Simulation summary

formula; symmetry; theory; hole effective mass (harmonic mean over directions) [m₀]
NaScZr2O6; I-42m; BLYP; 1.298